formula, case, method, remark, result
Si(001)-(2×1)-H surface with the in-plane lattice strained +1.5% from its unstrained value, "neutral N atom on Si's site, 2.44 nm² cell", rev-vdW-DF2//r²SCAN+rVV10, r2SCAN+rVV10 missed its lab check; includes a rearrangement of the surface, "E_seg, 9th → 1st (outermost) layer (negative if favorable) -0.85 eV; energy of the atom in the third layer between the dimer rows relative to the ninth layer 0.27 eV; ΔE(9→3) under a dimer row, negative when favorable -0.50 eV; energy change on moving the atom from the ninth to the fourth layer, between dimer rows 0.21 eV; segregation energy from the ninth to the fourth atomic layer (under a dimer row), negative if favourable -0.25 eV; segregation energy from layer 9 to layer 6, negative if favorable 0.01 eV"
a-InZnO (In:Zn = 2:1), "O atom (neighbours In at 2.09 Å (which has 6 O), In at 2.19 Å (6 O), In at 2.25 Å (5 O); 2.56 Å from the defect) at interstitial H (charge -1; as H on metal; nearest metals In at 1.8 Å, In at 1.9 Å, Zn at 2.6 Å, In at 3.2 Å and Zn at 3.5 Å)", r2SCAN, such values missed their lab check; a learned potential made the glass; usually not the lowest form at this charge, C_Q(¹⁷O) 3.80 MHz; quadrupolar asymmetry parameter η_Q 0.36